Simulation summary

the gas-phase ion-pair formation e⁻ + SiMeI → SiMe⁺ + I⁻ + e⁻ was studied in CCSD(T)//ωB97X-D3(BJ) (remark: not checked against measurements), where its thermochemical threshold Eth(0 K) equals 7.09 eV. An O atom (of a hydroxyl; neighbours Ga at 2.05 Å (which has 5 O), Zn at 2.12 Å (5 O), In at 2.22 Å (5 O); H at 0.984 Å; 0.98 Å from the defect) at interstitial H (charge +1; as a hydroxyl; nearest metals Zn at 2.6 Å, Ga at 2.7 Å, Zn at 2.8 Å, Zn at 2.8 Å and In at 2.9 Å) in amorphous In-Ga-Zn oxide (In:Ga:Zn = 5:1:6) (1 eV broadening, energy scale calibrated to ZnO's measured peak) was studied in LAK with a full core hole on r2SCAN geometries (remark: such values missed their lab check; a learned potential made the glass), where its leading-edge position of the O K-edge XAS at σ_abs = 0.25 Mb equals 533.66 eV, its O K-edge XAS centroid (528–548 eV) equals 539.43 eV, its oxygen K-edge absorption peak energy (1st of 3 peaks) equals 536.5 eV, its O K-edge absorption peak energy (2nd of 3 peaks) equals 538.3 eV and its O K-edge absorption peak energy (3rd of 3 peaks) equals 544.3 eV. Within r2SCAN+rVV10, wurtzite-structure Al0.83Sc0.17N with 2.08% of its cation sites occupied by Y (zero external stress, random alloy modelled by one Al39Sc8YN48 SQS, no domain walls) (remark: not checked against measurements) is found to have a piezoelectric coefficient e33 of 1.95 C m⁻², a piezoelectric coefficient e31 of -0.68 C m⁻², a piezoelectric coefficient e15 of -0.32 C m⁻² and an e31,f piezoelectric coefficient of a substrate-clamped film of -1.56 C m⁻². Within DFT (PBEsol), rutile TiO2 with 1 Zr for Ti in 8 formula units ((001) film at 0% biaxial strain, space group C2/m, the ideal rutile cell's axes a ≤ b, single domain at 0 K and fixed strain) (remark: the same calculation in r2SCAN+rVV10 missed its lab check; undoped rutile TiO2 comes out much too soft) is found to have a cross-plane relative permittivity εr from the D–E chord between ±1 MV/cm of 250, an out-of-plane ΔP at 1 MV/cm of 22.05 μC/cm² and an energy stored per unit volume at a through-thickness field of 1 MV/cm of 9.95 J/cm³.